We ran AFQMC on cohesion (against r2SCAN+rVV10) on cristobalite-like GeSe₂ [I4̄2d, no. 122] and found that its cohesive energy correction ΔE_coh from AFQMC is -0.07 eV per atom.
We ran AFQMC on cohesion (against r2SCAN) on Ba2OTe [P4/nmm] and found that its cohesive energy correction ΔE_coh from AFQMC is -0.11 eV per atom.
We ran AFQMC on cohesion (against r2SCAN) on Al₂CaAs₂O₇ [R32, no. 155] and found that its cohesive energy correction ΔE_coh from AFQMC is -0.02 eV per atom.
We ran AFQMC on cohesion (against r2SCAN) on AlLiGeS₄ [I4̄, no. 82] and found that its cohesive energy correction ΔE_coh from AFQMC is 0.10 eV per atom.
We ran AFQMC on cohesion (against r2SCAN+rVV10) on BiSbTeSe₂ [R3m, no. 160] and found that its cohesive energy correction ΔE_coh from AFQMC is -0.03 eV per atom.
We ran AFQMC on cohesion (against r2SCAN) on K3O(NO2) [I4cm] and found that its cohesive energy correction ΔE_coh from AFQMC is -0.04 eV per atom.
We ran AFQMC on cohesion (against r2SCAN) on Li₆O₅AsBr [F4̄3m, no. 216] and found that its cohesive energy correction ΔE_coh from AFQMC is 0.09 eV per atom.
We ran AFQMC on cohesion (against r2SCAN) on Sc2GeTe4 [C2/m] and found that its cohesive energy correction ΔE_coh from AFQMC is 0.00 eV per atom.
We ran AFQMC on cohesion (against r2SCAN+rVV10) on zinc-blende MgTe and found that its cohesive energy correction ΔE_coh from AFQMC is -0.13 eV per atom.
We ran AFQMC on cohesion (against r2SCAN) on beta-Mg₂Si and found that its cohesive energy correction ΔE_coh from AFQMC is -0.07 eV per atom.
We ran AFQMC on cohesion (against r2SCAN) on ordered Ga₀.₅Al₀.₅P [P4̄m2, no. 115] and found that its cohesive energy correction ΔE_coh from AFQMC is 0.10 eV per atom.